SnZrO₃ [Amm2], (010) biaxial strain, ε = -0.5% by HSE06 => cell volume per atom 14.4 Å3/atom
PSiF₇ [P1̄] by rVV10 => cell volume per atom 14.2 Å3/atom